Simulation summary

CaWMoO7 in Pma2 was studied in r²SCAN, where its volume equals 15.9 A^3/atom.
La3Cu2Br2 in P-6m2 was studied in r²SCAN, where its volume equals 27.1 A^3/atom.
Within r²SCAN, CeYAs in I4/mmm is found to have a largest atom-resolved magnetic moment of 0.77 Bohr magnetons, a volume magnetization μ0M of 0.00 T, an absolute DOS spin polarization at EF of 0.0 % and a ferromagnetic stabilization energy relative to the lowest competing magnetic order of -7 meV per magnetic atom.
Within r2SCAN+rVV10, potassium tetrabromomercurate in Fd-3m is found to have a net magnetization of 0.00 Bohr magnetons per atom.
Within r²SCAN, NaPd2CuZn2 in Cmmm is found to have an enthalpy of formation of -0.31 eV per atom.
When IrP3 (Im-3) is measured, the density is 7.36 g/cm³ (skutterudite). skutterudite iridium triphosphide was studied in r²SCAN, where its density ρ equals 7.28 g/cm³, its energy above the convex hull of competing phases equals -125 meV per atom and its cohesive energy equals 5.07 eV per atom.
CrVF5 in C2/c was studied in r²SCAN, where its density ρ equals 3.61 g/cm³, its energy above the convex hull of competing phases equals 47 meV per atom and its cohesive energy equals 4.82 eV per atom.
Within r2SCAN+U, NaV2O5 in Cmcm is found to have a largest atom-resolved magnetic moment of 0.39 Bohr magnetons, a volume magnetization μ0M of 0.00 T and a ferromagnetic stabilization energy relative to the lowest competing magnetic order of -6 meV per magnetic atom.
RbCuSe in Cmcm was studied in r²SCAN, where its volume equals 30.6 A^3/atom.
LiSr2NpO6 in P21/c was studied in GGA-PBE, where its density ρ equals 6.02 g/cm³, its energy above the convex hull of competing phases equals -21 meV per atom and its cohesive energy equals 5.60 eV per atom.
Within r²SCAN, VW4C4N in P3m1 is found to have a theoretical band gap of 0.00 eV.
Within r2SCAN+rVV10, Cs2LiCoF6 in P-3m1 is found to have an enthalpy of formation of -2.85 eV per atom.